Simulation summary

We ran HSE on an O self-interstitial next to an O self-interstitial in HfO₂ in No. 29 (charge -1, spin 1/2, about C1 symmetry, nucleus: Hf with 9 O at 2.03 to 2.85 Å, 2.08 Å from the atom with the most spin) (remark: this charge is never the stable one; the electron may be partly the host's own; the isotropic part lacks core polarization) and found that its Hf-177 isotropic HFCC is -25.5 MHz and its ¹⁷⁷Hf dipolar HFC A_dip (A∥ = A_iso + 2A_dip) is 0.89 MHz.

We ran HSE on a Ga-site vacancy close to the interface of Si₃N₄ on the polar Al₀.₂₅Ga₀.₇₅N faces (3.2 Å into the Al0.25Ga0.75N from interface 1, the metal face, (0001), of Al0.25Ga0.75N against Si3N4, at a site bonded to 4 N, Fermi level at the VBM of Al0.25Ga0.75N, against α-Ga) (remark: one site in one model; a broken-symmetry spin state; a hybrid's energy for a metal is a doubtful reference; not checked against measurements) and found that its formation energy of the +1 charge state is 6.44 eV.

We ran transition-state theory on ωB97M-V//r2SCAN+rVV10 on the reaction O-Fe(iPr-amd)* + H2 → O-FeH* + HiPr-amd (co-reactant's ligand exchange; following O-H* + Fe(iPr-amd)2 → O-Fe(iPr-amd)* + HiPr-amd; the grafted Fe is bonded to one O and one OH of the surface; iPr-amd = N,N'-diisopropylacetamidinato) on α-cristobalite SiO2(101) with 4.9 single silanols per nm² (1.63 nm² cell) (remark: r2SCAN+rVV10 missed its lab check on barriers; a lower path may exist; the products lie above the transition state) and found that its lg(r/s⁻¹) per free surface site, gas → TS, 1 Torr, 100 °C is -6.9, its lg(r/s⁻¹) per free surface site, gas → TS, 1 Torr, 200 °C is -4.6, its lg(r/s⁻¹) per free surface site, gas → TS, 1 Torr, 300 °C is -3.1 and its lg(r/s⁻¹) per free surface site, gas → TS, 1 Torr, 400 °C is -2.1.

We ran HSE on N substituting for O, with H added, near the a-HfO₂/a-In₂O₃ interface (a-In₂O₃ side of interface 1, d = 2.3 Å) (remark: one site in one model; includes a wider rearrangement of the stack; the passivant doesn't stay bonded at the defect; its depth differs with its charge; not checked against measurements) and found that its binding energy with respect to atomic H (positive = exothermic binding), q = +5 → +5 is 3.31 eV, its binding energy with respect to atomic H (positive = exothermic binding), q = +1 → +1 is 3.83 eV, its dissociation energy for release of a free H atom, EF = E_VBM of a-In₂O₃ is 5.75 eV, its Eb(H) at EF = midgap of a-In₂O₃ (vs. free H atom, Eb > 0 means bound) is 4.73 eV and its hydrogen binding energy (positive when bound, relative to the free atom) for EF at the bottom of the conduction band of amorphous In₂O₃ is 4.29 eV.

We ran LAK on r2SCAN geometries on an O atom (bonded to 1 Ga and 2 Zn; 2.35 Å from the defect) at interstitial H (charge -1; as a hydroxyl; nearest metals Zn at 2.3 Å, Zn at 2.4 Å, Zn at 2.4 Å, Zn at 2.7 Å and Ga at 2.9 Å) in amorphous Ga-Zn oxide (Ga:Zn = 1:2) (remark: such values missed their lab check; a learned potential made the glass; it may ionize in a larger cell; metals trap two of the electrons, and in HSE06 such forms are almost never as stable as charge +1; includes a lasting rearrangement of the glass) and found that its ¹⁷O C_Q is 4.86 MHz.

When C on Al's site in alpha-Al2O3 in R-3c (charge -1) is calculated with r²SCAN, the minimum principal value of the onsite force-constant tensor Φii of the carbon atom is 10.3 eV/Å², the intermediate principal value of the onsite force-constant tensor Φii of the carbon atom is 13.2 eV/Å² and the maximum principal value of the onsite force-constant tensor Φii of the carbon atom is 44.5 eV/Å².

We ran PBEsol on HSE06 geometries on a Mg-for-Si substitution next to a Mg-for-Si substitution in 4H-SiC (4H polytype, charge 0, spin 2, on the hexagonal site of Si and the quasi-cubic site of Si, about C1 symmetry, nucleus: Mg with 4 C at 2.06 to 2.13 Å, part of the defect, 2.06 Å from the atom with the most spin) (remark: a state with opposed spins is lower; the ground state is unsure) and found that its e²qQ/h for ²⁵Mg is -3.48 MHz and its ∫(ρ↑ − ρ↓) dV over the atom's Voronoi cell is 0.112 electrons.

When a free-standing 0.96 nm diameter [110] nanowire of Al3Zr in I4/mmm (D023 structure, 24 atoms per repeat, as Al18Zr6, 300 K, current along the wire) is calculated with PBEsol on rescaled r2SCAN geometries (remark: not checked against measurements; functionals differ widely on its moments), the ballistic conductance at E − EF = -0.2 eV is 2.84 G₀, the ballistic conductance at E − EF = -0.1 eV is 1.84 G₀, the ballistic conductance at E − EF = +0.1 eV is 4.71 G₀ and the ballistic conductance at E − EF = +0.2 eV is 3.98 G₀.

When a V_O–H pair near the Al₂O₃/GaN(0001) heterointerface (N-face (000-1) GaN/a-Al₂O₃ interface 2, 1.1 Å into the Al₂O₃) is calculated with r²SCAN (remark: one site in one model; the defect moves or rebonds away from this site; the passivant doesn't stay bonded at the defect; includes a wider rearrangement of the stack; its depth differs with its charge; not checked against measurements), the binding energy with respect to atomic H (positive = exothermic binding), q = 0 → 0 is 1.64 eV.

We ran LAK on r2SCAN geometries on an O atom (bonded to 2 Ga and 1 Zn; 3.83 Å from the defect) at interstitial H (charge -1; as a hydroxyl; nearest metals Ga at 2.4 Å, Ga at 2.5 Å, Ga at 2.6 Å, Ga at 3.1 Å and Ga at 3.2 Å) in amorphous oxide of Ga and Zn in the atomic ratio 5:1 (remark: such values missed their lab check; a learned potential made the glass; metals trap two of the electrons; includes a lasting rearrangement of the glass) and found that its ¹⁷O C_Q is 5.43 MHz.

We ran PBEsol on HSE06 geometries on an In-for-Ga substitution next to a N-site vacancy in wurtzite GaN in No. 186 (charge 0, spin 1/2, about Cs symmetry, nucleus: Ga with 3 N at 1.93 to 1.97 Å, 3.32 Å from the atom with the most spin, mean of 2 alike) (remark: the isotropic part lacks core polarization) and found that its ⁶⁹Ga isotropic hyperfine coupling is 575 MHz and its dipolar hyperfine coupling T(⁶⁹Ga) (A∥ = A_iso + 2T) is 23.2 MHz.

We ran PBEsol on rescaled r2SCAN geometries on the C-O pair (interstitial C and interstitial O) in Mo in Im-3m (108-site supercell, 3.81 Å apart, sharing 1 host neighbour, C beside 6 Mo, O beside 4 Mo) (remark: not checked against measurements; the interaction reaches far, so further shells and periodic images may matter) and found that its binding energy (positive for attraction) is 0.348 eV.

When the ligand transfer F* + Zn(acac)2 → acac* + ZnF(acac), which hands acac to a top La atom (originally bonded to 9 F) on LaF₃(0001) surface (A = 1.33 nm² per surface cell) is calculated with rev-vdW-DF2//r2SCAN+rVV10 (remark: not checked against measurements), the adsorption energy of the unreacted molecule (negative = exothermic) is -1.56 eV, the energy of reaction between the separated reactants and the separated products is 0.72 eV, the reaction energy from the separated reactants to the adsorbed products, before desorption is -0.77 eV, the product desorption energy is 1.49 eV and the energy of reaction from isolated reactants to desorbed products, with the surface in its most stable structure found is 0.47 eV.

When a bilayer of SnSSe (S-Sn-Se from the bottom) on ZrS₂ in AbC BaC stacking (stacking sequence read from the bottom up, capital letters denote anions, lattice-matched by strain) is calculated with HSE06-D3(BJ) on r2SCAN+rVV10 geometries (remark: not checked against measurements; sensitive to the layer spacing, which this method didn't relax), the E − E(AbC AcB) is 12.17 meV per unit cell.

We ran RPBE on r2SCAN geometries on amorphous WSi₂ with one added Ga atom (atom relaxed after insertion at the largest voids, unweighted mean over sites) (remark: not checked against measurements; a learned potential made the glass) and found that its solution energy with bulk gallium as the reference state is 0.58 eV.

When the aqueous cleavage of the Si-Ge bond of SiH(GeH3)(OH)-GeH3 (a cluster model of SiGe) by HF2⁻ with NH4⁺ (3 further explicit waters, etchant at 1 mol/L, its parts already together, associative path) is calculated with ωB97M-V/SMD//B3LYP-D4 (remark: this method missed its lab check), the product-complex free energy at 25 °C, referenced to the free reactants is -90.7 kJ mol⁻¹.